First-principles data

With r2SCAN+rVV10, we obtain for a shorted MIM capacitor with a wurtzite Al0.67Sc0.33N(0001) dielectric and Pt(111) electrodes (8 cation planes thick, ordered alloy with zigzag chains of the rarer cation, fcc Pt strained to fit the film, abrupt single-domain model, polarized from bottom to top, with one added N atom in the top electrode, one per 55 Å², neutral cell, planes counted from the interface that the polarization points away from) (remark: not checked against measurements) an energy shift of the bands in cation layer 1 upon defect formation (EF set to zero) of -0.02 eV, an energy shift of the bands in cation layer 2 upon defect formation (EF set to zero) of -0.04 eV, an energy shift of the bands in cation layer 3 upon defect formation (EF set to zero) of -0.07 eV, an energy shift of the bands in cation layer 4 upon defect formation (EF set to zero) of -0.08 eV, an energy shift of the bands in cation layer 5 upon defect formation (EF set to zero) of -0.10 eV and an energy shift of the bands in cation layer 6 upon defect formation (EF set to zero) of -0.14 eV.
Calculations on copper in an interstitial position next to a substitutional lutetium impurity at the hafnium site (Cu(i)–Lu(Hf)) in monoclinic HfO2 [P21/c] (charge +1, spin 1/2, about C1 symmetry, nucleus: O with 1 Cu at 1.92 Å and 3 Hf at 2.14 to 2.21 Å, 1.92 Å from the atom with the most spin) with r2SCAN on HSE06 geometries yield an eQV_zz/h at the ¹⁷O nucleus of -3.41 MHz and a local spin population from Voronoi analysis of 0.104 electrons.
With r2SCAN ΔSCF on r2SCAN+rVV10 geometries, we obtain for a surface Si atom (bonded to Cl, Ge and Si, and to O of the adsorbate; 2.3 Å below the adsorbate-free surface's top heavy atom) beside intact adsorbed O2 on Si0.5Ge0.5(100)-(2×1), with one Cl on each dimer atom (coverage 0.82 per nm²) (remark: one random arrangement of the alloy; at best metastable, as a reacted form is lower; a bond of the surface opens) an EB(Si 2p3/2) (adsorbate-free surface E_vac = 0, calibrated to one experimental line) of 106.94 eV, a Si 2p3/2 core-level shift with respect to the substrate line of 1.63 eV, an initial-state contribution to the Si 2p3/2 core-level shift relative to the substrate peak of 1.13 eV and a screening component of the substrate-referenced silicon 2p3/2 binding-energy shift of 0.50 eV.
Calculations on a free-standing 2.08 nm thick (0001) film of Pt2Al3 [P-3m1] (20 atomic layers, both faces Al-terminated and cut 0.97 Å above the next Pt layer, 300 K, current along [1-100]) with DFT (r2SCAN) (remark: not checked against measurements) yield a ballistic conductance normalised to width of 12.4 G₀/nm, a ballistic conductance per unit area of 0.464 ×10¹⁵ S/m², a ballistic conductance per area normalized to the bulk value of 0.961 and a conductivity relative to bulk at the same constant relaxation time of 0.933.